Calculated properties

gallium antimonide (GaSb) in F-43m, #216, PKA on the Sb sublattice, 4-fold coordinated by Ga, 144 atoms in the cell, 0 K, knock-on direction ≈3° from [111] and 68° from an outward bond vector, Ga atom 4.5 Å ahead and 2.3 Å off that line, one run with recoil energy 11.9 eV by r2SCAN molecular dynamics -> number of displaced atoms remaining (interstitial, off-site or antisite) 2, number of atoms relocated to another lattice site of their own species 1, final PKA distance d_final from its starting site 4.5 Å
wurtzite aluminum nitride in P63mc, #186, K_Al, charge +1, spin 3/2, about C3v symmetry, nucleus: Al with 4 N at 1.86 to 1.89 Å, 1.89 Å from the atom with the most spin, mean of 6 alike by hybrid DFT (HSE06) (remark: a state with opposed spins is lower; the ground state is unsure; the isotropic part lacks core polarization) -> smallest-magnitude principal value of the ²⁷Al hyperfine tensor -8.87 MHz, ²⁷Al principal hyperfine constant Aii (middle in magnitude) -9.56 MHz, ²⁷Al principal hyperfine constant Aii (largest in magnitude) -9.74 MHz
indium gallium oxide (amorphous, 2 In per 1 Ga), In atom (bonded to 5 O; 2.64 Å from the defect) at interstitial H (charge +1; as a hydroxyl; nearest metals In at 2.6 Å, In at 2.8 Å, In at 2.8 Å, Ga at 3.3 Å and In at 3.6 Å) by LAK on r2SCAN geometries (remark: such values missed their lab check, which had only other elements; a learned potential made the glass) -> ¹¹⁵In nuclear quadrupole coupling constant (C_Q) 220 MHz
gaseous Nb(NtBu)(OH), name: (tert-butylimido)(hydroxo)niobium by G0W0@ωB97X-D3(BJ)//ωB97X-D3(BJ) (remark: not checked against measurements; a ground state's spin is unsure) -> electron binding energy of occupied level 7, numbered downward from the highest with degenerate levels taken together 12.0 eV, electron binding energy of occupied level 8, numbered downward from the highest with degenerate levels taken together 12.2 eV, electron binding energy of occupied level 9, numbered downward from the highest with degenerate levels taken together 12.3 eV, electron binding energy of occupied level 10, numbered downward from the highest with degenerate levels taken together 13.0 eV, electron binding energy of occupied level 11, numbered downward from the highest with degenerate levels taken together 13.7 eV, electron binding energy of occupied level 12, numbered downward from the highest with degenerate levels taken together 15.0 eV